r2SCAN predicts that Ag4TeSe2S3 (C2/m, no. 12) has a formation energy per atom of -0.05 eV per atom.

r2SCAN predicts that Ni2ScSi (P63/mmc, no. 194) has a unit-cell edge length a of 3.905 Å and a lattice parameter c of 8.245 Å.

HISS gives lead at the tin position (PbSn) in SnNbK2O6 (Fm-3m, no. 225) (on 1 of 4 sublattice sites) a density of states within about 0.4 eV of the Fermi energy of 0.426 states/eV per atom.

rMS-RPBEl gives MnMg2BaSe4 (Cmcm, no. 63) a largest local spin magnetic moment μ_spin of 4.246 μB.